First-principles data

tetragonal GaRh₅P (P4/mmm, No. 123) by MACE-MPA-0 (machine-learned potential) -> bulk modulus K 221 GPa
Cd4SSe2Te (P4/mmm) by r2SCAN -> bulk modulus K 65 GPa
monoclinic CI₂OS (P2₁/c, No. 14) by HSE06+D3(BJ) -> bulk modulus K 9 GPa
YCdAsO (P4/nmm) by r2SCAN -> bulk modulus K 77 GPa
orthorhombic CuRb₂BrCl₂I (Amm2, No. 38) by PET-OMat-S (machine-learned potential) (remark: not the ground state) -> bulk modulus K 9 GPa
tetragonal NiCo₂Cu (I4̄m2, No. 119) by PET-OMat-S (machine-learned potential) -> bulk modulus K 184 GPa
trigonal Ca₃SeTe₂ (P3̄m1, No. 164), keeping the Ca₃STe₂ lattice by SevenNet-0 (machine-learned potential) -> bulk modulus K 47 GPa
monoclinic InLaTeSe (Pm, No. 6) by PET-MAD-S 1.6 (machine-learned potential) -> bulk modulus K 48 GPa
tetragonal NbLuO₄ (I4₁/amd, No. 141) by PBEsol -> bulk modulus K 143 GPa
orthorhombic Cu₃RhLa₄ (Pmm2, No. 25) by HSE06 -> bulk modulus K 53 GPa
Hf3GaC (Cmcm) by PET-OMat-S (machine-learned potential) -> bulk modulus K 146 GPa
tetragonal SnNa₂MgSe₄ (I4̄, No. 82) by r2SCAN -> bulk modulus K 24 GPa